Computed values

crystal & case & method & remark & vacuum-level shift upon adsorption (vs. the adsorbate-free surface) [eV] \\
\hline
F/a-SiO$_{2}$ at 4.1 F atoms nm⁻² & intact adsorbed Mo(NtBu)2(NMe2)2, at a coverage of 0.69/nm² & r²SCAN on r²SCAN+rVV10 geometries & one small patch, and a learned potential made the glass; the surface is metastable, as it has a lower form & -1.29 \\
amorphous Si$_{2}$N$_{2}$O with surface densities of 1.7 NH$_{2}$, 3.4 OH and 3.4 NH per nm² & intact adsorbed HfBr4, at a coverage of 0.85/nm² & r²SCAN on r²SCAN+rVV10 geometries & one small patch, and a learned potential made the glass; the surface is metastable, as it has a lower form & 1.19 \\
pristine monoclinic HfO$_{2}$(-111) & reacted HI (split into I (on Hf) and H (on O)), at a coverage of 0.76/nm² & r²SCAN on r²SCAN+rVV10 geometries & other products may be lower & 0.27 \\
p(2×2) asymmetric-dimer reconstruction of clean Ge(100) & intact adsorbed AlEt3, at a coverage of 0.78/nm² & r²SCAN on r²SCAN+rVV10 geometries & at best metastable, as a reacted form is lower & 0.02 \\